{"compound": "wurtzite ZnO", "system": "Cu incorporated on the Zn sublattice, charge +1, spin 1, about C1 symmetry, nucleus: Zn with 4 O at 1.95 to 2.04 Å, 3.21 Å from the atom with the most spin", "method": "DD-PBE0 on HSE06 geometries", "CQ(⁶⁷Zn) [MHz]": 12.1, "N↑ − N↓ in the atom's Voronoi cell [electrons]": 0.006}